Calculated properties

compound	symmetry	system	functional	remark	result
bare Ru(0001)	-	reaction Ti(NMe2)4 → C8H23N4Ti* + H* (by C-H scission; Ti(NMe2)4 = tetrakis(dimethylamido)titanium) at a full inhibitor layer of butanethiol (bound by BuSH → C4H9S* + ½ H2; 5.7 per nm²), less one molecule per cell,, 1.57 nm² cell	optB88-vdW//r²SCAN+rVV10	not checked against measurements; an unconfirmed saddle	ΔE_TS (vs. separated reactants) 1.38 eV; E_a from the adsorbed state 2.24 eV; increase in TS energy caused by the inhibitor, relative to the uninhibited surface, each at its best site 3.91 eV
bare Mo(110) surface	-	ordered monolayer of the carboxylic acid C11H5F17O2 (R-COOH → RCOO* + ½ H2, R = 1H,1H,2H,2H-perfluorodecyl), 2.86 × 10¹⁴ molecules/cm², 1 per cell	r²SCAN+rVV10 on rev-vdW-DF2 geometries	this kind of calculation missed its lab check; such changes were mostly too negative; a carboxylate has bent over, and binds through its carbon too	work function shift ΔΦ on coating 0.63 eV
interstitial Sr in amorphous Al2O3	-	Fermi energy at midgap	PBEsol on r²SCAN geometries	not checked against measurements; a learned potential made the glass	q of the most stable charge state 2 e
an O vacancy in amorphous In-Ga-Zn oxide (In:Ga:Zn = 1:1:4)	-	mean over samples	HISS + transition-state theory with r²SCAN prefactors	a learned potential made the glass; not checked against measurements	lg(D / cm² s⁻¹) at 100 °C, Fermi level at E_C, with trapping at charge 0 -28.7; lg(D / cm² s⁻¹) at 200 °C, Fermi level at E_C, with trapping at charge 0 -22.7; lg(D / cm² s⁻¹) at 300 °C, Fermi level at E_C, with trapping at charge 0 -18.8; lg(D / cm² s⁻¹) at 400 °C, Fermi level at E_C, with trapping at charge 0 -16.1
gas-phase ion-pair formation e⁻ + MoF5(NHMe) → MoF4(NHMe)⁺ + F⁻ + e⁻	-	-	r²SCAN-D4//ωB97X-D3(BJ)	not checked against measurements	thermochemical threshold at 0 K 9.16 eV
alpha-Al2O3	R-3c	Rh on Al's site, net spin 1 μB at charge -3 and 0 μB at charge -4	DFT-r2SCAN	one charge is never the lowest (negative U); an unsure charge correction; such values missed their lab check	relaxation energy in charge state -3, from the equilibrium geometry of charge state -4 1.64 eV; dimensionless Huang–Rhys coupling constant S for the defect relaxing in charge state -3 from its charge -4 geometry 52; effective mode energy in charge state -3, one-dimensional -3/-4 configuration coordinate 26 meV; relaxation energy in charge state -4, from the equilibrium geometry of charge state -3 1.68 eV; dimensionless Huang–Rhys coupling constant S for the defect relaxing in charge state -4 from its charge -3 geometry 45; effective mode energy in charge state -4, one-dimensional -3/-4 configuration coordinate 31 meV
amorphous mixed oxide of indium, gallium and zinc in the atomic proportions 2:1:2	-	Ga atom (bonded to 4 O; 2.45 Å from the defect) at interstitial H (charge -1; as a hydroxyl; nearest metals Zn at 2.3 Å, Ga at 2.5 Å, Ga at 2.5 Å, Zn at 2.6 Å and Zn at 2.8 Å)	DFT-r2SCAN	not checked against measurements; a learned potential made the glass; metals trap two of the electrons, and in HSE06 such forms are almost never as stable as charge +1; without the cell's charged background, about 0.2 eV higher per unit of positive charge; with the core hole its sign may differ	initial-state Ga 1s core-level binding energy shift relative to the Ga average in the defect-free film 0.01 eV; initial-state Ga 1s core-level binding energy shift relative to the same atom in the defect-free structure 0.19 eV
Cl⁺ fragment ion production via e⁻ + PbOCl → PbO + Cl⁺ + 2e⁻ in the gas phase	-	-	r²SCAN-D4//ωB97X-D3(BJ)	not checked against measurements	thermochemical threshold at 0 K 15.13 eV
C15b Laves phase SnCu4Mg	-	DFT-r2SCAN optimised crystal structure	r²SCAN + SOC + Boltzmann transport with a constant mean free path	the same calculation in r2SCAN missed its lab check; the mean Hall coefficient's sign depends on the scattering that is assumed	ordinary Hall coefficient R_0 in the weak-field limit at 295 K (negative for electron-like carriers) 3.75 ×10⁻¹⁰ m³/C
InGaZnO4 (amorphous, bare surface)	-	surface O atom (bonded to 2 Ga, and to Al of the adsorbate; 0.4 Å below the adsorbate-free surface's top heavy atom) beside intact adsorbed AlMe2Cl, surface coverage 0.86 nm⁻²	r²SCAN+rVV10	one small patch, and a learned potential made the glass; at best metastable, as a reacted form is lower	minimum O–Ga bond length 1.89 angstrom; longest O-Ga bond distance 1.90 angstrom; interatomic distance of the O-Al bond (substrate to adsorbate) 1.82 angstrom
AlCl on the mixed aluminum/cobalt-terminated CoAl (110) surface	-	-	detailed balance with unit sticking on optB88-vdW//rev-vdW-DF2	the same calculation in rev-vdW-DF2 missed its lab check on binding energies	lg(k_des/s⁻¹) at T = 200 °C -14.5; lg(k_des/s⁻¹) at T = 300 °C -9.2; lg(k_des/s⁻¹) at T = 400 °C -5.6
amorphous SiO2 with 4.1 OH per nm²	-	reaction O-H* + Ru(acac)2(CO)2 → O-Ru(acac)(CO)2* + Hacac (Ru(acac)2(CO)2 = bis(acetylacetonato)dicarbonylruthenium) at a full inhibitor layer of bis(dimethylamino)dimethylsilane (bound by SiMe2(NMe2)2 + H* → SiC4H12N* + C2H7N; 2.1 per nm²), less one molecule per cell,, 1.45 nm² cell, gas at 10 Pa	transition-state theory on r²SCAN+rVV10	not checked against measurements; one patch of a glass that a learned potential made; the reference layer relaxed to a lower form; the slab has a lower form; with estimated vibrations	common logarithm of the net per-site reaction rate in s⁻¹ at 150 °C, competition from other reactions ignored -12.6; common logarithm of the net per-site reaction rate in s⁻¹ at 250 °C, competition from other reactions ignored -10.8; common logarithm of the net per-site reaction rate in s⁻¹ at 350 °C, competition from other reactions ignored -9.6
substrate-free ZrO2 film with a thickness of 4 cation layers, cut parallel to the (100) plane of the polar Pca21 crystal	-	c as the polar axis, unpassivated	r²SCAN+rVV10	not checked against measurements; it may have no barrier to the lower form; only metastable	average cation Bader charge in cation layer 1 (counted from the surface with the higher vacuum level) 2.58 e; average cation Bader charge in cation layer 2 (counted from the surface with the higher vacuum level) 2.67 e; average cation Bader charge in cation layer 3 (counted from the surface with the higher vacuum level) 2.68 e; average cation Bader charge in cation layer 4 (counted from the surface with the higher vacuum level) 2.60 e
clean NiSi(010) surface (indexed in Pnma with b as the shortest axis)	-	Cl atom (in CH3Cl2Si; bonded to Si, and to Ni of the surface) of reacted SiMeCl3 (split into CH3Cl2Si (on Ni and Si) and Cl (on Si)), surface coverage 0.89 nm⁻²	r²SCAN ΔSCF on r²SCAN+rVV10 geometries	its lab check passed, but had no case like this; the thin slab distorts; the surface is metastable, as it has a lower form; other products may be lower	Cl 2p3/2 binding energy (referenced to the Fermi level, calibrated to one measured line) 199.54 eV
gas-phase reaction e + LuCl → Cl⁺ + Lu + 2e	-	-	CCSD(T)//ωB97X-D3(BJ)	not checked against measurements; includes a large, rough spin-orbit shift; an atom's spin-orbit lowering may be too small	thermochemical threshold at 0 K 18.55 eV
aqueous conversion of [Ga(C2H8N2)2(H2O)2]³⁺ (octahedral, singlet, ligand bound by 4 amine N) to [Ga(C2H8N2)(C2H9N2)(OH)(H2O)2]³⁺ (octahedral, singlet, ligand bound by 3 amine N, protonated at amine N)	-	balanced by liquid water; ligand, in any protonation state: ethylenediamine	LC-ωPBE-D3(BJ)/SMD//B3LYP-D4 with no outer waters	not checked against measurements	standard Gibbs energy change (ΔG°, 25 °C) 23.0 kJ mol⁻¹
parallel WS2 bilayer whose stacking order changes from AbA BcB to AbA CaC as one layer slides over the other	-	biaxial strain of -4%, stacking sequence read from the bottom up, capital letters denote anions	rev-vdW-DF2	not checked against measurements	fixed lattice constant (a = (1 + ε)a_monolayer at the applied strain ε) 3.043 angstrom; change in the electrostatic potential step (top vacuum minus bottom vacuum) 92.9 mV; 2D switchable OOP polarization (half the absolute change in dipole moment per area) 0.411 pC/m; monolayer (1L) 2D stiffness C11 203.2 N/m; monolayer (1L) 2D stiffness C12 40.4 N/m
reaction NiCp(NO)(g) + 2 SiH3Cl(g) → NiSi2(s) + 5/2 C2H2(g) + 2 H2(g) + NO(g) + 2 HCl(g)	-	-	r²SCAN+rVV10//rev-vdW-DF2	this method missed its lab check, putting depositions too far uphill	ΔE_rxn (electronic) 6.49 eV; ΔG at 200 °C with each gas at 1 bar 3.16 eV; ΔG at 300 °C with each gas at 1 bar 2.54 eV; ΔG at 400 °C with each gas at 1 bar 1.91 eV
AlN(10-10), with one NH2 on each top Al and one H on each top N	-	gain peak (mostly the scissor of NH2 bonded to Al) in the infrared difference spectrum (after less before, reacting groups only, field normal to the surface, 20 cm-1 line width) of the step N-H* + MoO2Cl2 → N-MoO2Cl* + HCl, 0.9 nm² cell	r²SCAN+rVV10	not checked against measurements; the product may have lower forms	IR intensity increase ΔI per cell, as one line of the same peak height 20 km/mol
aqueous-phase hydrolysis of the Si-Ge linkage by water in the SiH(GeH3)(OH)-GeH3 cluster representing SiGe	-	pure water, 3 explicit water molecules added, direct reaction, no adduct formed	ωB97M-V/C-PCM//B3LYP-D4	this method missed its lab check; ωB97M-V's barriers for Ge and SiGe are far above those from measured etch rates	overall free-energy barrier ΔG‡ (25 °C, largest climb from the reactants or any earlier minimum) 91.6 kJ mol⁻¹; common logarithm of the transition-state theory (TST) rate per bond per second in pure water at 25 °C -3.2
amorphous In-Ga oxide (In:Ga = 1:1)	-	O atom (bonded to 3 In; 2.88 Å from the defect) at an O vacancy (charge 0; the missing O was bonded to 4 In; nearest metals In at 1.7 Å, In at 2.1 Å, In at 2.5 Å, In at 2.6 Å and Ga at 3.8 Å)	DFT-r2SCAN	not checked against measurements; a learned potential made the glass; includes a lasting rearrangement of the glass; with the core hole its sign may differ	initial-state O 1s core-level binding energy shift relative to the O average in the defect-free film -0.27 eV; initial-state O 1s core-level binding energy shift relative to the same atom in the defect-free structure 0.10 eV
gas-phase reaction ZnH(NMe2) → Zn(NMe2) + H	-	-	ωB97M-V//PBE0-D3(BJ)	-	BDE_298 345.5 kJ mol⁻¹; Gibbs free energy of reaction at 298 K and 1 bar 310 kJ mol⁻¹; Gibbs free energy of reaction at 500 K and 1 bar 285 kJ mol⁻¹; Gibbs free energy of reaction at 700 K and 1 bar 260 kJ mol⁻¹
cubic magnesium oxide (MgO)	Fm-3m, cubic	B_Mg, defect charge +1, B in a relaxed off-site position, scattering by free carriers excluded	HSE06 (partly with r²SCAN force constants) + T-matrix and Boltzmann transport	the same calculation in r2SCAN missed its lab check on dopants that give free carriers; the defect's scattering is probably a little low	defect concentration at which κ_latt(300 K) is 10% below its defect-free value 2.9e+19 cm⁻³; defect concentration at which κ_latt(300 K) is 50% below its defect-free value 4.6e+20 cm⁻³
clean W(110) surface	-	reaction ZrCp(NMe2)3 → C11H22N3Zr* + H* (by C-H scission; ZrCp(NMe2)3 = (cyclopentadienyl)tris(dimethylamido)zirconium), slab cell with a surface area of 1.13 nm²	RPBE//r²SCAN+rVV10	not checked against measurements	reaction energy from the separated reactants to the adsorbed products -0.51 eV